Calculated properties

bare (0001) surface of α-quartz SiO2, capped by siloxane (Si–O–Si) bridges, etch step (*O)3SiF + HF(g) + HF(g) → (*O)2SiF2 + *OH + HF(g) (HF breaking the Si-O back bond, with a second HF as the proton's relay; once the site has reacted with 1 HF), cell area 1.44 nm² | HSE06-D3(BJ)//r2SCAN+rVV10 with a CCSD(T) cluster correction (remark: not checked against measurements; a better way to the gas may need less) | desorption energy of the gaseous product 0.28 eV